Relaxed structures from a DFT study of an ordered monolayer of the carboxylic acid C12H24O3 (R-COOH → RCOO* + ½ H2, R = 11-hydroxyundecyl) on bare Rh(111)

They can include metastable forms, forms that only their symmetry keeps from distorting, and reference structures, such as a clean host or a free molecule. Many lattices were held, and may come from another functional. Learned potentials proposed many of the starting structures, and made any amorphous part.

A slab (12 C, 23 H, 3 O and 12 Rh atoms), relaxed in rev-vdW-DF2 with the first 6 atoms held:
50
Lattice="0 4.6394 0 -4.0178 -2.3197 0 0 0 42" pbc="T T F"
Rh -1.339 -0.773 1
Rh -2.679 1.546 1
Rh 0 1.546 1
Rh -2.679 -1.547 3.187
Rh -1.339 0.773 3.187
Rh 0 3.093 3.187
Rh -2.686 0.006 5.382
Rh -1.337 2.309 5.38
Rh -0.003 4.637 5.351
Rh -1.337 3.861 7.475
Rh -4.007 -0.775 7.581
Rh -2.671 1.549 7.581
O -0.018 1.302 9.65
O -2.895 1.652 9.649
C -3.634 2.539 10.196
C -0.099 4.578 11.603
H -1.099 0.396 11.694
H -0.21 3.484 11.689
H -3.079 -0.767 12.625
H -2.197 2.334 12.622
C -3.206 2.778 12.722
C -3.796 2.437 14.091
H -0.794 0.555 14.163
H -3.94 1.34 14.157
H -2.828 -0.638 15.241
H -1.949 2.467 15.231
C -2.966 2.903 15.287
C -3.613 2.523 16.619
H -0.616 0.635 16.662
H -3.754 1.424 16.655
H -2.688 -0.569 17.819
H -1.809 2.537 17.823
C -2.829 2.972 17.852
H -0.52 0.69 19.176
H -3.641 1.488 19.204
C -3.512 2.588 19.164
C -2.762 -1.579 20.409
H -2.62 -0.481 20.354
H -1.743 2.626 20.416
C -3.477 -1.927 21.715
H -0.496 0.781 21.676
H -3.572 1.612 21.801
H -2.675 -0.265 22.849
C -2.776 -1.362 22.952
H -1.747 2.876 23.023
H -0.568 0.971 24.141
C -3.528 -1.645 24.249
H -3.515 1.913 24.487
O -3.022 -0.875 25.351
H -2.246 3.31 25.728

A slab (12 C, 23 H, 3 O and 12 Rh atoms), relaxed in rev-vdW-DF2 with the first 6 atoms held:
50
Lattice="0 4.6394 0 -4.0178 -2.3197 0 0 0 42" pbc="T T F"
Rh -1.339 -0.773 1
Rh -2.679 1.546 1
Rh 0 1.546 1
Rh -2.679 -1.547 3.187
Rh -1.339 0.773 3.187
Rh 0 3.093 3.187
Rh -2.683 -0.005 5.378
Rh -4.008 2.315 5.378
Rh -1.336 2.314 5.355
Rh -1.335 3.848 7.477
Rh -2.669 1.538 7.578
Rh -0.002 1.54 7.579
O -2.476 1.393 9.647
O -0.2 1.396 9.646
C -1.338 1.203 10.195
C -1.336 0.649 11.603
H -2.229 0.006 11.694
H -0.44 0.011 11.694
H -2.23 2.35 12.618
H -0.457 2.362 12.612
C -1.339 1.702 12.717
C -1.329 1.028 14.09
H -2.21 0.36 14.169
H -0.445 0.363 14.156
H -2.209 2.649 15.232
H -0.441 2.658 15.213
C -1.321 1.988 15.279
C -1.303 1.25 16.618
H -2.176 0.569 16.669
H -0.411 0.593 16.659
C -1.31 2.168 17.839
H -2.199 2.829 17.799
H -0.432 2.844 17.801
H -2.176 0.711 19.181
H -0.41 0.754 19.21
C -1.309 1.401 19.161
H -2.243 2.963 20.331
C -1.356 2.301 20.395
H -0.477 2.977 20.398
H -2.26 0.812 21.674
C -1.408 1.52 21.708
H -0.5 0.892 21.799
H -2.456 3.047 22.833
C -1.553 2.416 22.939
H -0.694 3.112 23.008
H -2.459 0.851 24.132
C -1.68 1.627 24.24
H -0.732 1.109 24.481
O -2.107 2.447 25.34
H -1.339 2.938 25.687

A slab (12 C, 23 H, 3 O and 12 Rh atoms), relaxed in rev-vdW-DF2 with the first 6 atoms held:
50
Lattice="0 4.6394 0 -4.0178 -2.3197 0 0 0 42" pbc="T T F"
Rh -1.339 -0.773 1
Rh -2.679 1.546 1
Rh 0 1.546 1
Rh -2.679 -1.547 3.187
Rh -1.339 0.773 3.187
Rh 0 3.093 3.187
Rh -2.677 0.006 5.379
Rh -4.012 2.321 5.355
Rh -1.33 2.312 5.378
Rh -1.327 3.871 7.477
Rh -4.008 -0.774 7.585
Rh -2.676 1.553 7.571
O -2.696 1.759 9.626
O -3.823 -0.902 9.666
C -3.139 2.808 10.208
H -1.741 3.494 11.599
C -2.716 2.965 11.65
H -2.493 1.96 12.041
H -3.837 0.093 12.198
C -3.655 -0.923 12.588
H -0.62 0.89 12.612
H -2.074 -0.367 13.949
C -3.057 -0.876 13.994
H -2.836 2.728 14.321
H -0.099 3.168 14.788
C -3.914 -0.204 15.066
H -0.884 1.618 15.119
C -3.236 -0.263 16.435
H -2.247 0.233 16.371
H -3.02 -1.322 16.68
H -0.212 3.746 17.369
H -1.01 2.194 17.644
C -0.015 2.677 17.582
C -3.317 0.22 18.926
H -2.319 0.697 18.858
H -3.121 -0.853 19.121
H -0.229 4.215 19.938
C -0.061 3.133 20.11
H -1.068 2.676 20.167
C -3.353 0.613 21.44
H -2.346 1.071 21.379
H -3.179 -0.469 21.598
H -0.232 -0.04 22.503
C -0.084 3.512 22.639
H -1.094 3.065 22.708
C -3.371 0.959 23.949
H -2.349 1.38 23.901
H -3.277 -0.126 24.15
O -0.11 3.921 24.996
H -3.621 1.52 25.823

A slab (24 C, 46 H, 6 O and 28 Rh atoms), relaxed in rev-vdW-DF2 with the first 14 atoms held:
104
Lattice="-6.6964 -6.9591 0 4.0178 -2.3197 0 0 0 42" pbc="T T F"
Rh -2.678 -7.732 1
Rh -4.018 -5.413 1
Rh -1.339 -5.413 1
Rh -2.679 -3.093 1
Rh 0 -3.093 1
Rh 2.679 -3.093 1
Rh 1.339 -0.773 1
Rh -5.357 -6.186 3.187
Rh -2.678 -6.186 3.187
Rh 0 -6.186 3.187
Rh -1.339 -3.866 3.187
Rh 1.339 -3.866 3.187
Rh 0 -1.546 3.187
Rh 2.679 -1.546 3.187
Rh -4.012 -6.954 5.347
Rh 1.333 -2.324 5.344
Rh -1.346 -6.954 5.379
Rh -2.671 -4.632 5.384
Rh -0.005 -4.638 5.364
Rh -1.351 -2.311 5.398
Rh 4.014 -2.32 5.359
Rh -4.026 -5.436 7.489
Rh -0.005 -3.07 7.494
Rh 1.322 -0.77 7.472
Rh -2.682 -7.745 7.575
Rh -1.34 -5.42 7.578
Rh -2.683 -3.085 7.595
Rh 2.671 -3.084 7.604
O -2.923 -7.798 9.638
O -1.136 -5.475 9.636
O -2.88 -3.125 9.665
O 2.444 -2.688 9.662
C -3.827 -8.548 10.154
C -0.008 -5.477 10.231
H -4.94 -7.042 11.068
H 0.387 -2.183 11.334
C -4.48 -7.997 11.4
C -0.027 -5.481 11.748
H -2.154 -5.782 11.847
H -3.685 -7.705 12.106
H -0.001 -4.417 12.05
H -3.101 -3.61 12.102
C 1.17 -1.919 12.069
H -1.218 -7.241 12.167
C -1.254 -6.154 12.366
H 1.635 -2.869 12.389
H 0.061 -0.273 12.92
C 0.551 -1.202 13.269
H -1.267 -2.377 13.371
H -3.52 -6.094 13.918
C -1.371 -5.892 13.87
H -1.354 -4.8 14.048
C -0.457 -2.042 14.049
H 1.354 -0.876 13.958
H -2.653 -7.57 14.371
H -0.486 -6.3 14.399
H 0.039 -2.962 14.413
C -2.646 -6.468 14.487
H 2.435 -2.705 14.871
C -1.06 -1.29 15.236
H 1.171 -4.819 15.428
H -4.984 -6.267 15.941
H -0.241 -0.923 15.886
C -2.829 -6.112 15.963
H -2.797 -5.012 16.078
C -2.024 -2.131 16.072
H -1.497 -3.033 16.438
H -4.165 -7.743 16.468
H -1.975 -6.505 16.549
C -4.138 -6.638 16.553
H 0.876 -2.791 16.896
C 1.408 -3.691 17.262
H -0.367 -4.911 17.473
H 2.233 -3.316 17.898
H -2.495 -8.709 17.958
C -4.357 -6.234 18.01
H -4.329 -5.131 18.092
C 0.455 -4.532 18.111
H 0.99 -5.429 18.478
H 0.998 -0.895 18.519
C -5.675 -6.749 18.587
H -3.517 -6.604 18.628
H -0.667 -2.874 18.926
C -0.136 -3.772 19.298
H -1.929 -4.981 19.493
H 0.679 -3.397 19.946
C -5.914 -6.323 20.036
H 2.643 -1.894 19.955
H -1.896 -7.539 20.101
C -1.097 -4.623 20.129
H -0.577 -5.525 20.503
C 3.484 -2.228 20.591
H -0.526 -1.012 20.562
H -5.071 -6.664 20.665
H -2.201 -2.951 20.954
C -1.679 -3.862 21.305
C -3.479 -8.737 22.013
O -2.605 -4.734 21.99
H -0.871 -3.537 21.99
H -3.487 -7.632 22.073
O 1.94 -2.32 22.418
H -3.116 -4.201 22.624
H -2.675 -9.109 22.681
H 1.717 -1.961 23.295

A slab (24 C, 46 H, 6 O and 28 Rh atoms), relaxed in rev-vdW-DF2 with the first 14 atoms held:
104
Lattice="-1.3393 6.9591 0 -5.3571 -4.6394 0 0 0 42" pbc="T T F"
Rh -5.357 -3.093 1
Rh -4.018 -0.773 1
Rh -1.339 -0.773 1
Rh -5.357 1.546 1
Rh -2.679 1.546 1
Rh -4.018 3.866 1
Rh -1.339 3.866 1
Rh -5.357 -1.546 3.187
Rh -2.679 -1.546 3.187
Rh -4.018 0.773 3.187
Rh -1.339 0.773 3.187
Rh -5.357 3.093 3.187
Rh -2.679 3.093 3.187
Rh -1.339 5.413 3.187
Rh -4.018 -2.324 5.349
Rh -5.36 0.019 5.372
Rh -2.678 0.002 5.354
Rh -4.009 2.315 5.393
Rh -1.348 2.319 5.357
Rh -2.693 4.643 5.385
Rh -1.342 6.948 5.371
Rh -5.362 -3.066 7.487
Rh -4.047 -0.783 7.488
Rh -1.326 3.861 7.507
Rh -1.339 -0.781 7.551
Rh -5.36 1.545 7.604
Rh -2.655 1.534 7.59
Rh -4.027 3.864 7.574
O -1.536 -0.758 9.59
O -4.174 3.769 9.634
O -2.611 1.243 9.671
O -5.374 1.839 9.68
C -2.243 0.126 10.177
C -4.757 2.807 10.24
H -4.353 -1.53 11.062
H -4.817 0.166 11.152
C -4.194 -0.601 11.638
C -2.707 -0.201 11.571
C -4.724 2.848 11.757
H -5.459 -3.611 12.039
H -2.081 -1.02 11.956
H -6.474 1.62 11.98
H -3.993 2.09 12.085
H -4.323 3.826 12.064
H -2.541 0.682 12.211
C -6.091 2.572 12.385
H -1.032 2.651 12.865
H -1.333 4.383 12.92
C -4.593 -0.783 13.103
C -0.717 3.583 13.371
H -3.987 -1.594 13.55
H -4.3 0.127 13.662
C -6.087 2.528 13.918
H -1.175 -0.995 14.05
H -1.471 0.737 14.107
H -4.353 -3.482 14.326
H -5.392 1.744 14.268
C -0.791 -0.051 14.477
H -2.804 2.286 14.787
H -3.101 4.021 14.83
C -0.998 3.488 14.872
H -5.721 -1.946 15.308
C -2.456 3.228 15.253
H -6.019 -0.215 15.357
H -2.719 -1.315 15.939
C -0.921 -0.119 15.998
H -3.012 0.416 15.994
C -2.37 -0.379 16.416
H -1.604 6.047 16.402
H -0.563 0.824 16.453
H -4.467 1.975 16.754
C -2.653 3.156 16.77
H -4.743 3.712 16.805
H -2.005 2.359 17.181
C -4.096 2.912 17.211
H -2.286 4.095 17.226
H -4.438 -1.621 17.737
H -4.693 0.117 17.817
C -2.614 -0.467 17.922
C -4.09 -0.704 18.249
H -2.001 -1.278 18.358
H -2.266 0.457 18.42
H -6.117 1.714 18.71
C -4.262 2.841 18.733
H -5.006 -3.503 18.797
H -3.632 2.024 19.131
C -5.713 2.632 19.172
H -3.864 3.763 19.193
H -0.933 2.774 19.506
H -1.072 4.531 19.571
C -4.397 -0.812 19.743
C -5.895 -0.968 20.014
H -3.832 -1.655 20.178
H -4.021 0.091 20.259
C -5.882 2.548 20.688
O -0.558 0.093 21.085
H -5.274 1.718 21.095
H -4.158 -3.486 21.155
H -2.096 6.097 21.221
C -0.901 3.617 21.492
O -2.225 4.207 21.637
H -0.913 2.576 21.858
H -5.532 -0.441 22.092
H -2.549 4.03 22.539

A slab (24 C, 46 H, 6 O and 28 Rh atoms), relaxed in rev-vdW-DF2 with the first 14 atoms held:
104
Lattice="-6.6964 -6.9591 0 4.0178 -2.3197 0 0 0 42" pbc="T T F"
Rh -2.678 -7.732 1
Rh -4.018 -5.413 1
Rh -1.339 -5.413 1
Rh -2.679 -3.093 1
Rh 0 -3.093 1
Rh 2.679 -3.093 1
Rh 1.339 -0.773 1
Rh -5.357 -6.186 3.187
Rh -2.678 -6.186 3.187
Rh 0 -6.186 3.187
Rh -1.339 -3.866 3.187
Rh 1.339 -3.866 3.187
Rh 0 -1.546 3.187
Rh 2.679 -1.546 3.187
Rh -2.673 -9.271 5.345
Rh 1.341 -2.316 5.324
Rh -3.997 -6.951 5.382
Rh -1.335 -6.95 5.395
Rh -2.684 -4.64 5.428
Rh -0.008 -4.648 5.351
Rh -1.352 -2.331 5.35
Rh 0.008 -3.053 7.47
Rh 2.675 -3.096 7.497
Rh 1.33 -0.815 7.487
Rh -2.687 -7.773 7.57
Rh -4.021 -5.441 7.599
Rh -1.333 -5.394 7.57
Rh -2.673 -3.064 7.587
O -2.492 -7.987 9.622
O -1.145 -5.145 9.618
O 1.124 -4.938 9.64
O -4.236 -5.551 9.672
C -0.039 -4.759 10.14
C -1.366 -7.879 10.225
H -0.64 -2.99 11.031
C -0.184 -3.933 11.396
H 1.861 -3.236 11.527
C -1.479 -7.684 11.722
H -2.047 -6.741 11.808
H -3.441 -4.735 11.947
H -0.965 -4.397 12.023
H -2.151 -8.469 12.112
C 1.075 -3.628 12.198
C -4.211 -5.263 12.54
H 1.478 -4.555 12.646
H -3.814 -6.273 12.746
H 0.426 -1.665 12.825
C 0.769 -2.608 13.297
H -0.867 -5.845 13.621
H 2.798 -1.931 13.633
C -0.444 -6.841 13.856
H -0.087 -2.967 13.904
H -2.392 -3.942 14.14
C 1.943 -2.312 14.227
H -1.231 -7.365 14.433
C -3.234 -4.328 14.748
H 2.29 -3.254 14.695
H -5.433 -7.313 14.848
H -2.898 -5.303 15.15
C 1.593 -1.301 15.318
H 0.174 -4.707 15.469
H -3.08 -7.605 15.716
C 0.51 -5.673 15.895
H 0.719 -1.672 15.89
H -1.454 -2.75 16.218
C -3.956 -7.975 16.285
H -0.343 -6.046 16.496
C -2.316 -3.103 16.819
H 3.067 -1.962 16.759
H -4.649 -6.017 16.894
H -1.992 -4.056 17.279
C -4.317 -6.96 17.369
H 1.079 -3.447 17.443
H -2.29 -6.314 17.752
H -5.19 -7.331 17.942
C 1.397 -4.398 17.913
C -3.166 -6.668 18.331
H -0.576 -1.468 18.254
H 0.526 -4.744 18.505
H -2.843 -7.609 18.817
H -3.85 -4.7 18.909
C -1.445 -1.81 18.851
H -1.127 -2.752 19.336
C -3.514 -5.633 19.4
H 1.936 -2.148 19.437
H -1.486 -4.948 19.744
C 2.263 -3.086 19.926
H -4.378 -5.989 19.994
H -6.395 -7.112 20.206
C -2.342 -5.328 20.333
H 1.403 -3.425 20.536
H -1.996 -6.253 20.829
C 3.464 -2.799 20.827
H -3.085 -3.375 20.91
H -0.236 -1.405 21.34
H -3.899 -7.766 21.359
C -2.702 -4.298 21.387
C -3.516 -8.678 21.854
H -3.505 -4.687 22.043
O -1.514 -4.007 22.155
O -2.284 -8.39 22.549
H 2.402 -2.055 22.567
H -1.738 -3.321 22.811
H -2.446 -7.649 23.162

A slab (12 C, 23 H, 3 O and 16 Rh atoms), relaxed in rev-vdW-DF2 with the first 8 atoms held:
54
Lattice="-2.6785 -4.6394 0 4.0178 -2.3197 0 0 0 42" pbc="T T F"
Rh 1.339 -5.413 1
Rh 0 -3.093 1
Rh 2.679 -3.093 1
Rh 1.339 -0.773 1
Rh -1.339 -3.866 3.187
Rh 1.339 -3.866 3.187
Rh 0 -1.547 3.187
Rh 2.679 -1.547 3.187
Rh -2.673 -4.641 5.354
Rh -0.006 -4.637 5.396
Rh -1.335 -2.324 5.355
Rh 1.343 -2.321 5.368
Rh 1.339 -5.412 7.5
Rh 2.677 -3.092 7.482
Rh 0.003 -3.092 7.582
Rh 1.338 -0.776 7.595
O -0.013 -2.864 9.645
O 1.094 -0.875 9.667
C 0.393 -1.795 10.214
H 2.06 -4.836 11.367
C -0.04 -1.565 11.648
H 3.654 -2.83 11.705
C -1.149 -2.506 12.121
H -0.765 -3.542 12.159
H 0.854 -1.636 12.297
H 0.43 -5.464 13.197
H 1.884 -3.39 13.404
C 2.298 -4.415 13.478
C 1.208 -5.361 13.981
H 1.634 -6.373 14.122
H -0.908 -2.036 14.23
H 1.395 -1.375 15.01
H 0.1 -3.899 15.128
C 0.55 -4.899 15.281
C -0.519 -5.861 15.799
H 2.614 -2.217 15.973
H 1.328 -4.762 16.059
H -0.357 -1.862 16.773
H -1.659 -4.389 16.901
C -1.208 -5.384 17.078
C 0.393 -1.709 17.574
H 0.844 -2.704 17.753
H -0.453 -5.238 17.875
H 1.884 -4.687 18.493
H 3.25 -2.56 18.668
C -0.317 -1.235 18.843
C 2.62 -4.535 19.305
H -0.955 -3.207 19.51
H 0.428 -1.083 19.647
H 1.423 -3.065 20.346
C 1.877 -4.056 20.537
O 0.856 -5.029 20.849
H 2.577 -3.942 21.389
H 0.288 -4.669 21.554

A slab (12 C, 23 H, 3 O and 16 Rh atoms), relaxed in rev-vdW-DF2 with the first 8 atoms held:
54
Lattice="2.6785 4.6394 0 -5.3571 0 0 0 0 42" pbc="T T F"
Rh -2.679 1.546 1
Rh 0 1.546 1
Rh -1.339 3.866 1
Rh 1.339 3.866 1
Rh -4.018 0.773 3.187
Rh -1.339 0.773 3.187
Rh -2.679 3.093 3.187
Rh 0 3.093 3.187
Rh -2.675 0 5.359
Rh -0.005 0.005 5.394
Rh -4.016 2.319 5.375
Rh -1.337 2.317 5.362
Rh -2.671 1.542 7.506
Rh -1.351 3.873 7.493
Rh 0.003 1.552 7.599
Rh 1.338 3.862 7.587
O 1.122 3.769 9.648
O -0.012 1.793 9.668
C 0.418 2.867 10.216
H -2.441 0.61 11.477
H -1.126 3.055 11.62
C -0.021 3.116 11.645
C 0.415 4.459 12.228
H 0.306 2.263 12.268
H 1.507 4.458 12.407
H -4.105 0.144 13.304
H -2.74 2.292 13.334
C -3.017 0.153 13.516
C -2.636 1.508 14.111
H -0.175 3.999 14.272
H -1.563 1.502 14.389
H 0.811 1.912 15.04
H 2.216 4.025 15.15
C -3.476 1.893 15.329
C -3.092 3.243 15.934
H -3.39 1.105 16.102
H -2.033 3.21 16.26
H 0.328 3.706 16.779
H -0.898 1.134 16.948
C 1.384 3.654 17.114
C -0.893 0.352 17.732
H 1.413 2.864 17.888
H 0.152 0.29 18.094
H -2.842 0.858 18.531
H -1.371 2.912 18.692
C -1.795 0.792 18.886
C -1.37 2.135 19.479
H -1.799 0.019 19.676
H -0.332 2.065 19.853
H -3.323 2.653 20.252
C -2.276 2.592 20.607
O -1.822 3.888 21.051
H -2.249 1.863 21.441
H -2.446 4.221 21.72

A slab (12 C, 23 H, 3 O and 16 Rh atoms), relaxed in rev-vdW-DF2 with the first 8 atoms held:
54
Lattice="2.6785 4.6394 0 -5.3571 0 0 0 0 42" pbc="T T F"
Rh -2.679 1.546 1
Rh 0 1.546 1
Rh -1.339 3.866 1
Rh 1.339 3.866 1
Rh -4.018 0.773 3.187
Rh -1.339 0.773 3.187
Rh -2.679 3.093 3.187
Rh 0 3.093 3.187
Rh -2.679 0.001 5.399
Rh 0.001 0.009 5.368
Rh -1.339 2.333 5.362
Rh 1.339 2.332 5.36
Rh -2.679 1.543 7.502
Rh 0.001 1.56 7.493
Rh -1.341 3.861 7.603
Rh 1.344 3.862 7.591
O -1.542 4.02 9.67
O 1.536 4.021 9.65
C -2.688 4.235 10.202
H -1.992 1.046 11.364
H 0.572 1.171 11.446
C -0.006 0.235 11.575
C -1.388 0.548 12.144
H -2.083 4.248 12.258
H 0.757 4.247 12.38
H -0.784 2.38 13.108
H -3.314 2.222 13.199
C -1.304 1.44 13.382
C -2.668 1.778 13.982
H -0.671 0.962 14.155
H -3.174 0.844 14.298
H -2.083 3.672 14.849
H 0.752 3.488 15.003
C -2.581 2.735 15.171
C 1.417 3.073 15.785
H -1.924 2.299 15.948
H 0.93 2.139 16.129
H -0.702 0.358 16.598
H -3.216 0.118 16.799
C 1.505 4.058 16.951
C 0.149 4.378 17.581
H -3.172 3.654 17.724
H -0.307 3.444 17.962
H -1.987 1.691 18.345
H -4.5 1.441 18.543
C -2.448 0.756 18.719
C -3.815 1.068 19.326
H -1.766 0.383 19.505
H -4.266 0.142 19.727
H -3.272 3.032 20.052
C -3.739 2.102 20.433
O 0.277 2.369 20.896
H -3.106 1.731 21.264
H 0.318 3.077 21.563
